Computed values

Q: What does r²SCAN+rVV10 give for a-BaTiO3 (remark: a learned potential made the glass)?
A: The c_v (harmonic, 100 K) is 0.212 J/(g K), the c_v (harmonic, 150 K) is 0.291 J/(g K), the c_v (harmonic, 200 K) is 0.348 J/(g K), the c_v (harmonic, 250 K) is 0.390 J/(g K), the c_v (harmonic, 300 K) is 0.421 J/(g K) and the c_v (harmonic, 400 K) is 0.460 J/(g K).

Q: What does r²SCAN+rVV10 give for amorphous germanium-tellurium-sulfur (36 at.% Ge, 14 at.% Te and 50 at.% S) (remark: a learned potential made the glass)?
A: The c_v (harmonic, 500 K) is 0.400 J/(g K) and the c_v (harmonic, 600 K) is 0.405 J/(g K).

Task: estimate the r²SCAN+rVV10 result for a-Ga19.5Sn8.9Zn7Zr3.5O61.1 (remark: a learned potential made the glass).
Answer: c_v (harmonic, 100 K) 0.190 J/(g K), c_v (harmonic, 150 K) 0.284 J/(g K), c_v (harmonic, 200 K) 0.356 J/(g K), c_v (harmonic, 250 K) 0.411 J/(g K), c_v (harmonic, 300 K) 0.451 J/(g K) and c_v (harmonic, 400 K) 0.503 J/(g K)

Task: estimate the r²SCAN+rVV10 result for a-Al39.8La4.9O31.5N23.8 (remark: a learned potential made the glass).
Answer: c_v (harmonic, 500 K) 0.806 J/(g K) and c_v (harmonic, 600 K) 0.847 J/(g K)

Task: estimate the r²SCAN+rVV10 result for a-ZTO (Sn:Zn = 64:36) (remark: a learned potential made the glass).
Answer: c_v (harmonic, 500 K) 0.470 J/(g K) and c_v (harmonic, 600 K) 0.485 J/(g K)

Q: What does r²SCAN+rVV10 give for amorphous Ge32Te68 (remark: a learned potential made the glass)?
A: The c_v (harmonic, 500 K) is 0.224 J/(g K) and the c_v (harmonic, 600 K) is 0.225 J/(g K).

Task: estimate the r²SCAN+rVV10 result for a-SiC0.121N0.394 (2.588 g/cc) (remark: a learned potential made the glass).
Answer: c_v (harmonic, 500 K) 0.912 J/(g K) and c_v (harmonic, 600 K) 0.956 J/(g K)

Task: estimate the r²SCAN+rVV10 result for a-Si30.4Sr8.1La4.3O21.2N36.1 (remark: a learned potential made the glass).
Answer: c_v (harmonic, 500 K) 0.676 J/(g K) and c_v (harmonic, 600 K) 0.715 J/(g K)

Q: What does r²SCAN+rVV10 give for a-Si16.1Al14.7Zr5O64.2 (remark: a learned potential made the glass)?
A: The c_v (harmonic, 100 K) is 0.234 J/(g K), the c_v (harmonic, 150 K) is 0.377 J/(g K), the c_v (harmonic, 200 K) is 0.498 J/(g K), the c_v (harmonic, 250 K) is 0.597 J/(g K), the c_v (harmonic, 300 K) is 0.678 J/(g K) and the c_v (harmonic, 400 K) is 0.795 J/(g K).

Q: What does r²SCAN+rVV10 give for a-B19.6Al11.2Si7.7O61.5 (remark: a learned potential made the glass)?
A: The c_v (harmonic, 500 K) is 1.10 J/(g K) and the c_v (harmonic, 600 K) is 1.18 J/(g K).

Task: estimate the r²SCAN+rVV10 result for amorphous arsenic-antimony-tellurium-selenium (10 at.% As, 24 at.% Sb, 58 at.% Te and 8 at.% Se) (remark: a learned potential made the glass).
Answer: c_v (harmonic, 500 K) 0.211 J/(g K) and c_v (harmonic, 600 K) 0.212 J/(g K)

Task: estimate the r²SCAN+rVV10 result for amorphous Ge50Se27Te23 (remark: a learned potential made the glass).
Answer: c_v (harmonic, 100 K) 0.212 J/(g K), c_v (harmonic, 150 K) 0.247 J/(g K), c_v (harmonic, 200 K) 0.263 J/(g K), c_v (harmonic, 250 K) 0.271 J/(g K), c_v (harmonic, 300 K) 0.275 J/(g K) and c_v (harmonic, 400 K) 0.280 J/(g K)

Task: estimate the r²SCAN+rVV10 result for glassy 58.7Al2O3–41.3SrO (mol%) (remark: a learned potential made the glass).
Answer: c_v (harmonic, 100 K) 0.238 J/(g K), c_v (harmonic, 150 K) 0.367 J/(g K), c_v (harmonic, 200 K) 0.474 J/(g K), c_v (harmonic, 250 K) 0.561 J/(g K), c_v (harmonic, 300 K) 0.629 J/(g K) and c_v (harmonic, 400 K) 0.723 J/(g K)

Task: estimate the r²SCAN+rVV10 result for a-Nb10.8Ti10.8Ta8.4O69.9 (remark: a learned potential made the glass).
Answer: c_v (harmonic, 500 K) 0.524 J/(g K) and c_v (harmonic, 600 K) 0.544 J/(g K)

Q: What does r²SCAN+rVV10 give for a-Hf28La9.8O45.4N16.8 (remark: a learned potential made the glass)?
A: The c_v (harmonic, 100 K) is 0.123 J/(g K), the c_v (harmonic, 150 K) is 0.175 J/(g K), the c_v (harmonic, 200 K) is 0.215 J/(g K), the c_v (harmonic, 250 K) is 0.245 J/(g K), the c_v (harmonic, 300 K) is 0.266 J/(g K) and the c_v (harmonic, 400 K) is 0.293 J/(g K).

Task: estimate the r²SCAN+rVV10 result for amorphous germanium-selenium (12 at.% Ge and 88 at.% Se) (remark: a learned potential made the glass).
Answer: c_v (harmonic, 500 K) 0.313 J/(g K) and c_v (harmonic, 600 K) 0.315 J/(g K)

Task: estimate the r²SCAN+rVV10 result for a-Hf19.8Al16.2O64 (remark: a learned potential made the glass).
Answer: c_v (harmonic, 100 K) 0.130 J/(g K), c_v (harmonic, 150 K) 0.204 J/(g K), c_v (harmonic, 200 K) 0.267 J/(g K), c_v (harmonic, 250 K) 0.317 J/(g K), c_v (harmonic, 300 K) 0.354 J/(g K) and c_v (harmonic, 400 K) 0.404 J/(g K)

Task: estimate the r²SCAN+rVV10 result for a-Zr29.9Y4.1O66 (remark: a learned potential made the glass).
Answer: c_v (harmonic, 100 K) 0.175 J/(g K), c_v (harmonic, 150 K) 0.279 J/(g K), c_v (harmonic, 200 K) 0.359 J/(g K), c_v (harmonic, 250 K) 0.417 J/(g K), c_v (harmonic, 300 K) 0.459 J/(g K) and c_v (harmonic, 400 K) 0.511 J/(g K)

Q: What does r²SCAN+rVV10 give for amorphous tin-germanium-silicon-tellurium (13 at.% Sn, 13 at.% Ge, 11 at.% Si and 63 at.% Te) (remark: a learned potential made the glass)?
A: The c_v (harmonic, 500 K) is 0.227 J/(g K) and the c_v (harmonic, 600 K) is 0.228 J/(g K).

Task: estimate the r²SCAN+rVV10 result for amorphous Ge35Sb21Se44 (remark: a learned potential made the glass).
Answer: c_v (harmonic, 500 K) 0.286 J/(g K) and c_v (harmonic, 600 K) 0.288 J/(g K)

Task: estimate the r²SCAN+rVV10 result for amorphous B64Si19Al17 oxynitride with 5% N (remark: a learned potential made the glass).
Answer: c_v (harmonic, 500 K) 1.13 J/(g K) and c_v (harmonic, 600 K) 1.22 J/(g K)

Q: What does r²SCAN+rVV10 give for a-Ta13.9Al7.4Zr5.8Hf5.2O67.7 (remark: a learned potential made the glass)?
A: The c_v (harmonic, 100 K) is 0.137 J/(g K), the c_v (harmonic, 150 K) is 0.208 J/(g K), the c_v (harmonic, 200 K) is 0.266 J/(g K), the c_v (harmonic, 250 K) is 0.311 J/(g K), the c_v (harmonic, 300 K) is 0.344 J/(g K) and the c_v (harmonic, 400 K) is 0.389 J/(g K).

Q: What does r²SCAN+rVV10 give for a-Al29.7Y4.7Zr4.7O60.9 (remark: a learned potential made the glass)?
A: The c_v (harmonic, 500 K) is 0.807 J/(g K) and the c_v (harmonic, 600 K) is 0.845 J/(g K).

Task: estimate the r²SCAN result for amorphous cobalt-iron-boron alloy (59 at.% Co, 11 at.% Fe and 30 at.% B) (remark: a learned potential made the glass).
Answer: c_v (harmonic, 100 K) 0.220 J/(g K), c_v (harmonic, 150 K) 0.324 J/(g K), c_v (harmonic, 200 K) 0.392 J/(g K), c_v (harmonic, 250 K) 0.438 J/(g K), c_v (harmonic, 300 K) 0.468 J/(g K) and c_v (harmonic, 400 K) 0.505 J/(g K)